Task: estimate the LDA result for Cr₂Ru₃Ir₃ in Fmmm, orthorhombic (remark: doubtful: it includes the strain energy of another functional's geometry).
Answer: energy of mixing from CrIr3 and CrRu3 in the Pm-3m structure -14.10 meV/atom